Computed values

Q: What does r2SCAN+rVV10 give for a surface Si atom (bonded to 3 Si, and to Si of the adsorbate; 0.2 Å above the adsorbate-free surface's top heavy atom) beside the adsorbed product of the step Si-H* + SiMe3(NMe2) → Si-SiMe3* + HNMe2 on Si(110), with one H on each top Si atom (coverage 0.80 per nm²) (remark: the product may have lower forms)?
A: The shortest bond length Si-Si is 2.35 Å, the longest bond length Si-Si is 2.39 Å and the bond length Si-Si (to the adsorbate) is 2.40 Å.